DFT results

DFT-LDA predicts that W2Ti2Mo4Se15S (P1) has an electronic density of states near the Fermi level (within about 0.4 eV) of 0.384 states/eV per atom.

HSE06 hybrid DFT predicts that Ag substituting for Ru in V2MoRu (P4/mmm) (1 in 8) has an electronic density of states near the Fermi level (within about 0.4 eV) of 0.391 states/eV per atom.

rVV10 gives the point defect N<sub>S</sub> in PtSTe<sub>3</sub>Ti (P3m1) (1 out of 4) an electronic density of states near the Fermi level (within about 0.4 eV) of 0.443 states/eV per atom, a total magnetization of the cell of 0.000 μ_B and a maximum spin magnetic moment on a single atom of 0.000 μ_B.

r2SCAN meta-GGA gives the point defect Au<sub>Ta</sub> (12-fold site) in B<sub>2</sub>Ta<sub>3</sub> (P4/mbm) (1 out of 18) an electronic density of states near the Fermi level (within about 0.4 eV) of 0.273 states/eV per atom.

vdW-DF-cx predicts that La4CoBiSb (Amm2) has an electronic density of states near the Fermi level (within about 0.4 eV) of 0.686 states/eV per atom and an energy of mixing ΔE<sub>mix</sub> (reference states: La<sub>4</sub>CoBi<sub>2</sub> and La<sub>4</sub>CoSb<sub>2</sub>, both in space group Cmmm) of 0.603 meV per atom.

HSE03 predicts that AlCuNiZr (P-3m1) has an electronic density of states near the Fermi level (within about 0.4 eV) of 0.437 states/eV per atom.

SG4 predicts that a neutral Ni-on-Sc antisite (next to 12 Ni and 4 Sc) in Sc3Ni8In (R3m) (36-atom cell) (remark: doubtful: the average over energy may be far from the value at the Fermi level itself, and can even change the other way) has an electronic density of states near the Fermi level (within about 0.4 eV) of 0.872 states/eV per atom.

DFT (PBEsol) predicts that the point defect Ga<sub>Al</sub> in AlCo<sub>2</sub>Ni (P4/mmm) (1 out of 8) has an electronic density of states near the Fermi level (within about 0.4 eV) of 1.187 states/eV per atom, a spin polarization around the Fermi energy of -62.28 %, a total magnetization of the cell of 22.61 μ_B and a maximum spin magnetic moment on a single atom of 1.350 μ_B.

r2SCAN-L gives the point defect S<sub>N</sub> (next to 3 Hf, 1 Sc and 2 Zr) in Hf<sub>2</sub>N<sub>4</sub>ScZr (P2/m) (1 out of 16) an electronic density of states near the Fermi level (within about 0.4 eV) of 0.292 states/eV per atom.

rev-vdW-DF2 gives a neutral Ti-on-Rh antisite in TiRh4Zn2Ge (P4/mmm) (32-atom cell) an electronic density of states near the Fermi level (within about 0.4 eV) of 0.458 states/eV per atom.

HSE12s predicts that In substituting for Si in Zr2Rh3Si (R-3m) (1 in 4) has an electronic density of states near the Fermi level (within about 0.4 eV) of 0.446 states/eV per atom.

r2SCAN meta-GGA predicts that CoFe<sub>4</sub>MnNi<sub>2</sub> (P2/m) has an electronic density of states near the Fermi level (within about 0.4 eV) of 0.860 states/eV per atom, a spin polarization around the Fermi energy of -52.53 % and a maximum spin magnetic moment on a single atom of 2.981 μ_B.

r2SCAN meta-GGA gives the neutral point defect V<sub>Pd</sub> (14-fold site) in B<sub>2</sub>Cu<sub>5</sub>Pd<sub>5</sub> (F-43m) (cell size N<sub>atoms</sub> = 24) an electronic density of states near the Fermi level (within about 0.4 eV) of 0.308 states/eV per atom.

HSE06 hybrid DFT gives the point defect Ni<sub>Co</sub> in Al<sub>3</sub>CoSc<sub>2</sub> (P6<sub>3</sub>/mmc) (25% Ni substitution) an electronic density of states near the Fermi level (within about 0.4 eV) of 0.456 states/eV per atom.

OFR2 predicts that Sn6InGe23C6 (Cm) has an electronic density of states near the Fermi level (within about 0.4 eV) of 0.130 states/eV per atom.

optB86b-vdW predicts that the neutral point defect V<sub>S</sub> (site 3 of 5) in S<sub>5</sub>Se<sub>3</sub>Sn<sub>3</sub>Ti (P1) (cell size N<sub>atoms</sub> = 24) has an electronic density of states near the Fermi level (within about 0.4 eV) of 0.229 states/eV per atom.

DFT-LDA predicts that AlC<sub>3</sub>Ti<sub>2</sub>W<sub>2</sub> (P6<sub>3</sub>mc) has an electronic density of states near the Fermi level (within about 0.4 eV) of 0.272 states/eV per atom.

rVV10 gives the point defect Cl<sub>S</sub> in NbSSe<sub>3</sub>W (Pmn2<sub>1</sub>) (1 out of 4) an electronic density of states near the Fermi level (within about 0.4 eV) of 0.413 states/eV per atom.

HSEsol predicts that Ge4Bi3InTe10 (Pm) has an electronic density of states near the Fermi level (within about 0.4 eV) of 0.180 states/eV per atom.

r2SCAN+D3(BJ)-ATM predicts that the neutral point defect O<sub>i</sub> in C<sub>5</sub>Ta<sub>2</sub>VW<sub>2</sub> (I4/mmm) (cell size N<sub>atoms</sub> = 50) (remark: doubtful: the cells may differ in a second way, such as a distortion that only some of them made, so their differences needn't come from the stated change) has an electronic density of states near the Fermi level (within about 0.4 eV) of 0.408 states/eV per atom.

DFT (PBEsol) gives Cu<sub>5</sub>Sc (F-43m) an electronic density of states near the Fermi level (within about 0.4 eV) of 0.534 states/eV per atom.

HISS gives the point defect Ag<sub>Nb</sub> (site 3 of 3) in 4Ha-NbSe<sub>2</sub> (1 out of 12) an electronic density of states near the Fermi level (within about 0.4 eV) of 0.570 states/eV per atom.

r2SCAN meta-GGA gives InLaNi<sub>2</sub> (P6<sub>3</sub>/mmc) an electronic density of states near the Fermi level (within about 0.4 eV) of 0.690 states/eV per atom.

SG4 predicts that the neutral point defect V<sub>Ru</sub> (12-fold site) in Ge<sub>6</sub>Hf<sub>4</sub>Ru<sub>7</sub> (Im-3m) (cell size N<sub>atoms</sub> = 34) has an electronic density of states near the Fermi level (within about 0.4 eV) of 0.589 states/eV per atom.

DFT (PBEsol) predicts that the neutral point defect V<sub>Ir</sub> in IrNi<sub>5</sub>Rh<sub>2</sub> (I4/mmm) (cell size N<sub>atoms</sub> = 32) has an electronic density of states near the Fermi level (within about 0.4 eV) of 1.645 states/eV per atom, a spin polarization around the Fermi energy of -20.50 %, a total magnetization of the cell of 13.43 μ_B and a maximum spin magnetic moment on a single atom of 0.744 μ_B.

optB88-vdW predicts that Pb substituting for In in Y3Rh2AgIn3 (P-62m) (16.7% Pb) has an electronic density of states near the Fermi level (within about 0.4 eV) of 0.587 states/eV per atom.

DFT-LDA predicts that the neutral point defect Ca<sub>Sb</sub> (3-fold site) in CaSb<sub>3</sub> (C2/m) (cell size N<sub>atoms</sub> = 32) has an electronic density of states near the Fermi level (within about 0.4 eV) of 0.294 states/eV per atom.

r2SCAN meta-GGA gives the neutral point defect V<sub>Ta</sub> (17-fold site) in NSi<sub>3</sub>Ta<sub>5</sub> (P6<sub>3</sub>/mcm) (cell size N<sub>atoms</sub> = 36) an electronic density of states near the Fermi level (within about 0.4 eV) of 0.392 states/eV per atom.

rev-vdW-DF2 predicts that Cu3Au-type InPt<sub>3</sub> has an electronic density of states near the Fermi level (within about 0.4 eV) of 0.680 states/eV per atom.

r2SCAN+D3(BJ)-ATM predicts that the point defect Cl<sub>Se</sub> in SeZr<sub>2</sub> (P6<sub>3</sub>/mmc) (1 out of 8) has an electronic density of states near the Fermi level (within about 0.4 eV) of 0.639 states/eV per atom.

DFT (PBEsol) predicts that AgCaGaMg (F-43m) has an electronic density of states near the Fermi level (within about 0.4 eV) of 0.439 states/eV per atom.

SCAN+rVV10 predicts that the point defect Si<sub>Ga</sub> in GaPtU (P-62m) (11.1% Si substitution) has an electronic density of states near the Fermi level (within about 0.4 eV) of 1.681 states/eV per atom, a spin polarization around the Fermi energy of 74.44 %, a total magnetization of the cell of 19.49 μ_B and a maximum spin magnetic moment on a single atom of 2.126 μ_B.